Q: What does r2SCAN give for Hf3Pd4As4 [Pm]?
A: The nearest neighbours (Pd–As) is 2.47 Å and the nearest neighbours (Hf–As) is 2.63 Å.

Q: What does r2SCAN give for tetragonal MgNa$_{2}$H$_{4}$ [I4$_{1}$/acd, tetragonal]?
A: The hole mass (in the ab plane) is 1.5 m_e and the hole mass (along c) is 0.74 m_e.

Q: What does r²SCAN+rVV10 give for orthorhombic IrY$_{3}$Te$_{2}$ [Immm, orthorhombic]?
A: The log moment slope with log volume is 3.32 and the hydrostatic bulk modulus is 70.2 GPa.

Task: estimate the r2SCAN result for monoclinic AgGdPbS$_{3}$ [C2/m, monoclinic].
Answer: electron density of states mass 0.35 m_e, effective density of conduction states at 300 K 5.3e+18 per cm³, distance to the next conduction band of its spin 0.51 eV, hole mass 0.78 m_e, hole density of states mass 1.7 m_e and effective density of valence states at 300 K 5.5e+19 per cm³

Q: What does r2SCAN give for trigonal BeAcGeH [P3m1, trigonal]?
A: The electrons per atom (filled shells, Ac 6d) is 2.0, the band centre from the valence band top (filled shells, Ac 6d) is -3.00 eV, the electrons per atom (filled shells, Ac 5f) is 0.4, the band centre from the valence band top (filled shells, Ac 5f) is -2.75 eV, the electrons per atom (filled shells, Ge 4s) is 1.1 and the band centre from the valence band top (filled shells, Ge 4s) is -8.00 eV.

Q: What does r²SCAN+U shifted to the HSE06 gap give for monoclinic WCaBaF$_{7}$ [P2$_{1}$/c, monoclinic]?
A: The onset of direct absorption at 1 per μm is 5.41 eV, the calculated onset above band gap is 1.61 eV, the onset of direct absorption at 10 per μm is 8.28 eV, the direct absorption at 589 nm is 0.00 per μm and the efficiency of an ideal solar cell 0.5 μm thick by direct absorption is 0.0 %.

Q: What does r2SCAN give for Zr2CoRhAs2 [Pm]?
A: The mean Bader basin volume (Zr) is 14.0 Å³, the mean Bader basin volume (Co) is 14.3 Å³, the mean Bader basin volume (Rh) is 19.3 Å³ and the mean Bader basin volume (As) is 21.7 Å³.

Task: estimate the r2SCAN result for DyMg2Cu9 [P63/mmc].
Answer: absorption of a small sphere in water (400 to 700 nm) 23 μm²/μm³ and absorption of a small sphere in water (700 to 1350 nm) 2.0 μm²/μm³

Q: What does r2SCAN give for tetragonal AlGa$_{7}$Sr$_{2}$ [P$\bar{4}$m2, tetragonal]?
A: The mean interband ε2 from 800 to 2500 nm is 22.

Task: estimate the r²SCAN+U result for orthorhombic Co$_{4}$LuBaO$_{7}$ [Pna2$_{1}$, orthorhombic].
Answer: elastic constant (C44) 36.4 GPa, elastic constant (C55) 41.4 GPa and elastic constant (C66) 46.2 GPa

Task: estimate the r²SCAN+U result for RbAgNpCl6 [P-31c].
Answer: calculated band gap 1.65 eV

Task: estimate the r²SCAN+U+rVV10 result for triclinic Fe$_{2}$Tl$_{3}$I$_{8}$ [P1, triclinic].
Answer: formation energy -0.48 eV/atom

Task: estimate the r2SCAN result for orthorhombic RuTl$_{2}$RbF$_{6}$ [Pmmn, orthorhombic].
Answer: sizes of spin moments (with spin-orbit coupling, Ru) 0.64 μB

Task: estimate the r2SCAN result for orthorhombic Mg$_{6}$SrBa$_{5}$ [Immm, orthorhombic].
Answer: unscreened plasma energy of free electrons 3.17 eV, least unscreened plasma energy over polarisations 3.10 eV, lowest plasmon 7.45 eV, plasmonic quality −ε1/ε2 at 633 nm 0.15, sunlight absorbed by an opaque piece 41 % and daylight through a 10 nm film 35 %

Q: What does r2SCAN give for Hf6Co7Al16 [Fm-3m]?
A: The sizes of spin moments (with spin-orbit coupling, Hf) is 0.22 μB and the net spin moment (with spin-orbit coupling) is 6.73 μB per formula unit.

Task: estimate the r2SCAN result for CaB2TeO6 [R-3].
Answer: calculated least direct gap 3.41 eV and calculated band gap with spin-orbit coupling 3.26 eV